{"compound": "tetragonal TaTeF2", "space_group": "P4/mmm, #123", "method": "SevenNet-l3i5 (machine-learned potential)", "elastic stiffness coefficient c44 [GPa]": 17.69, "νH": 0.313, "longitudinal wave velocity of the polycrystalline aggregate [km/s]": 4.661, "transverse sound velocity vt of the polycrystalline aggregate [km/s]": 2.430, "Debye temperature from elastic constants [K]": 285.1}